## tetragonal InBa2O3Br in #129
DFT (PBEsol) results
remark: without LO-TO splitting
ω_max(Γ): 569 cm⁻¹

## Nb3CrC4 in Pm-3m
r2SCAN meta-GGA results
remark: without LO-TO splitting
ω_max(Γ): 610 cm⁻¹

## rhombohedral HgCd4SSe4 in #160, +1.6% biaxial strain in the (0001) plane, other dimensions held
DFT (PBEsol) results
remark: without LO-TO splitting
ω_max(Γ): 261 cm⁻¹

## tetragonal Li2RbCsS2 in #99
r2SCAN meta-GGA results
remark: without LO-TO splitting
ω_max(Γ): 390 cm⁻¹

## IrCu2Al3 in P-3m1
PET-MAD-S 1.6 (machine-learned potential) results
remark: without LO-TO splitting
ω_max(Γ): 339 cm⁻¹

## Cs2TiSe3 in Cmcm, on the lattice of Cs2ZrSe3
HSE06 hybrid DFT results
remark: without LO-TO splitting
ω_max(Γ): 359 cm⁻¹

## tetragonal AlAu2Cd in #123
DFT (PBEsol) results
remark: without LO-TO splitting
ω_max(Γ): 243 cm⁻¹

## Cd2MgZn3S6 in P1
r2SCAN meta-GGA results
remark: without LO-TO splitting
ω_max(Γ): 366 cm⁻¹

## rhombohedral Mn (manganese metal) in #166, at 10 GPa
DFT (PBEsol) results
remark: without LO-TO splitting
ω_max(Γ): 315 cm⁻¹

## trigonal LuKSe2 in #164
r2SCAN meta-GGA results
remark: without LO-TO splitting
ω_max(Γ): 184 cm⁻¹

## trigonal H2Mg2O3 in #164
BEEF-vdW results
remark: without LO-TO splitting
ω_max(Γ): 3871 cm⁻¹

## cubic Sn2Ag in #225, +1.6% biaxial strain in the (111) plane, other dimensions held
HSEsol results
remark: without LO-TO splitting
ω_max(Γ): 116 cm⁻¹

## trigonal LiRbGeF6 in #149
r2SCAN meta-GGA results
remark: without LO-TO splitting
ω_max(Γ): 612 cm⁻¹

## tetragonal Be2SeTe in #122, +2.25% biaxial strain in the (100) plane
r2SCAN+D3(BJ) results
remark: without LO-TO splitting
ω_max(Γ): 565 cm⁻¹

## hexagonal palladium monotelluride
AM05 results
remark: without LO-TO splitting
ω_max(Γ): 186 cm⁻¹

## trigonal Al3InP3N in #156
rVV10 results
remark: without LO-TO splitting
ω_max(Γ): 670 cm⁻¹